First-principles data

## CuNiRhZn (110) surface [F-43m, No. 216], 10.2 Å thick film
DFT (LDA) results
remark: doubtful: the cells may be in different spin or electronic states, so their differences needn't come from the stated change
work function: 5.24 eV

## ScAgZn2 [Fm-3m], (110) surface, 18.0 Å film
r2SCAN+SOC results
work function: 3.97 eV

## La5Ag4Cu [P4/mmm], (101) surface, 7.2 Å film
hybrid DFT (HSE06) results
work function: 3.00 eV

## AlNi2P (001) surface [P21/c, No. 14], 7.8 Å thick film
DFT (r2SCAN) results
work function: 4.69 eV

## AgLa2Sn2, (100) slab, ≈8-Å-thick layer, indices in the ordered crystal's lattice basis
DFT (r2SCAN) results
work function: 2.86 eV

## HfMoNb2 (110) surface [P4/mmm, No. 123], 6.8 Å thick film
TM results
work function: 4.57 eV

## InScZn (11-20) surface [P63mc, No. 186], 4.5 Å thick film
hybrid DFT (HSE06) results
work function: 4.08 eV

## Al2CuRu3 (11-20) surface [P-3m1, No. 164], 8.4 Å thick film
hybrid DFT (HSE06) results
work function: 4.77 eV

## AlRuZr (10-10) surface [P-62m, No. 189], 8.4 Å thick film
DFT (PBEsol) results
work function: 3.92 eV

## GeMoZr (100) surface [Pnma, No. 62], 10.5 Å thick film
DFT (LDA) results
work function: 3.43 eV

## Mg2IrSi2 [P4/mbm], (100) surface, 6.2 Å film
DFT (PBEsol) results
work function: 3.62 eV

## Nb2Pd (100) surface [Fmmm, No. 69], 9.0 Å thick film
optB86b-vdW results
work function: 4.10 eV

## FeIrLaSi2 (100) surface [I-4m2, No. 119], 10.2 Å thick film
hybrid DFT (HSE06) results
remark: doubtful
work function: 3.76 eV

## InNb3 (110) surface [P4/mmm, No. 123], 4.8 Å thick film
DFT (r2SCAN) results
work function: 4.58 eV

## Au3In3Sn2, (110) film, about 10 Å thick ({110} on the underlying tetragonal axes), with Sb for the outermost In
OFR2 results
work function: 4.40 eV

## Ga2Rh2Y (100) surface [P4/nmm, No. 129], 4.2 Å thick film
hybrid DFT (HSE06) results
work function: 4.06 eV

## Mo2Ta3W (110) surface [P4/mmm, No. 123], 4.5 Å thick film
DFT (r2SCAN) results
work function: 4.63 eV

## RhV4 (010) surface [C2/m, No. 12], 6.2 Å thick film
hybrid DFT (HSE06) results
work function: 4.62 eV

## AuBi2Sb (10-10) surface [R-3m, No. 166], 5.0 Å thick film
r2SCAN+D4+SOC results
work function: 3.79 eV

## F2RuY2 (100) surface [I4/mmm, No. 139], 5.2 Å thick film
DFT (PBEsol) results
work function: 3.14 eV

## YScMn2CSi2 [Cm], (010) surface, 7.4 Å film
DFT (PBEsol) results
work function: 3.98 eV

## IrO3 (11-20) surface [R-3c, No. 167], 9.6 Å thick film
DFT (PBEsol) results
work function: 6.56 eV

## Mo4Ta5 (100) surface [I4/mmm, No. 139], 19.3 Å thick film
DFT (r2SCAN) results
work function: 4.04 eV

## Ag2Ti (10-11) surface [P6/mmm, No. 191], 4.5 Å thick film
hybrid DFT (HSE06) results
work function: 4.09 eV

## C2TiZr2 (010) surface [C2/m, No. 12], 9.3 Å thick film
DFT (r2SCAN) results
work function: 3.61 eV

## Ti2TaMo3 [P3m1], (11-20) surface, 4.5 Å film
hybrid DFT (HSE06) results
work function: 4.58 eV

## S2SeSn6Te3 (010) surface [C2/m, No. 12], 19.3 Å thick film
hybrid DFT (HSE06) results
work function: 4.17 eV

## SrMg2AuGa [I4mm], (100) surface, 4.4 Å film
TM results
work function: 2.95 eV

## HfTi3C2N2 [P4mm], (110) surface, 4.4 Å film
hybrid DFT (HSE06) results
remark: doubtful
work function: 2.83 eV

## Ge2RhYZn (100) surface [I-4m2, No. 119], 6.0 Å thick film
r2SCAN+rVV10 results
work function: 4.32 eV

## Ca, (0001) slab, with a thickness of about 13 Å
WC results
work function: 2.80 eV

## In3Yb (111) surface [Pm-3m, No. 221], 10.5 Å thick film
r2SCAN+SOC results
work function: 3.91 eV